First-principles data

Y8C2BiAs3 (space group No. 38)
functional: DFT (r2SCAN)
heat of formation: -0.98 eV/atom

NbWMn2 (space group No. 221)
functional: hybrid DFT (HSE06)
remark: doubtful: it includes the strain energy of another functional's geometry
heat of formation: 0.72 eV/atom

Cr2RhCu (space group No. 123)
functional: DFT (r2SCAN)
heat of formation: 0.09 eV/atom

Li2YScTe4 (space group No. 74)
functional: WC
remark: doubtful: it includes the strain energy of another functional's geometry
heat of formation: -1.25 eV/atom

Zr2MnIr2NiAl2 (space group No. 115)
functional: DFT (LDA)
remark: doubtful: it includes the strain energy of another functional's geometry
heat of formation: -0.72 eV/atom

MoPd5 (space group P-62m)
functional: SevenNet-l3i5 (machine-learned potential)
heat of formation: -0.09 eV/atom

Au5Ag4Bi (space group No. 156)
functional: DFT (r2SCAN)
heat of formation: 0.12 eV/atom

BaWO3 (space group Pm-3m)
functional: RPA@r2SCAN
remark: doubtful: it includes the strain energy of another functional's geometry
heat of formation: -2.54 eV/atom

Ti3VMoC5 (space group No. 8)
functional: MS0
remark: doubtful: it includes the strain energy of another functional's geometry
heat of formation: -0.60 eV/atom

PI5 (space group No. 129)
functional: PET-MAD-S 1.6 (machine-learned potential)
remark: doubtful: it includes the strain energy of another functional's geometry
heat of formation: -0.10 eV/atom

C42H24N16S2 (space group No. 2)
functional: r2SCAN+rVV10
heat of formation: 0.13 eV/atom

Ba3AlO4F (space group No. 140)
functional: DFT (PBEsol)
heat of formation: -3.01 eV/atom

Ni2Se3 (space group R-3)
functional: r2SCAN+rVV10
heat of formation: -0.34 eV/atom

GeBi2S4 (space group No. 119)
functional: DFT (r2SCAN)
heat of formation: -0.24 eV/atom

Zn2Hg2SSe3 (space group No. 160)
functional: DFT (r2SCAN)
heat of formation: -0.51 eV/atom

CaLaAuCd (space group No. 216)
functional: hybrid DFT (HSE06)
remark: doubtful: it includes the strain energy of another functional's geometry
heat of formation: -0.55 eV/atom